[transition-state theory on rev-vdW-DF2//r²SCAN+rVV10] amorphous SiO2 with 4.1 OH per nm², carrying the product of Ru(chd)(CO)3 → Ru(chd)(CO)2* + CO, reaction Ru(chd)(CO)2* + H2 → Ru(chd)(CO)2(H2) (which leaves the surface), supercell area 1.45 nm², p_gas = 10 Pa (remark: not checked against measurements; a higher saddle may lie on the way; one patch of a glass that a learned potential made; the precursor's own reaction is doubtful; the slab has a lower form): Arrhenius activation energy of the surface reaction starting from the adsorbed state at 250 °C = 0.21 eV, log10 k_fwd (k_fwd in s⁻¹, adsorbed reactant) at 250 °C = 9.6, base-10 logarithm of the reverse rate coefficient in s⁻¹ at 250 °C = 10.5, log10 of the reactive sticking coefficient at 250 °C = -3.3